Calculated properties

At the MACE-MPA-0 (machine-learned potential) level, tetragonal tungsten disilicide (I4/mmm) (-2% uniaxial strain along [100]) shows a lowest q = 0 optical phonon frequency ν_opt (minus sign if imaginary) of 247.5 cm⁻¹.